Simulation summary

compound  symmetry  system  method  energy relative to the unstrained cell [meV/atom]  mean in-plane stress, positive in tension [GPa]
SiGe  P$\bar{6}$m2, no. 187  +0.75% (10$\bar{1}$0) biaxial strain  Tersoff (force field)  1.378  1.370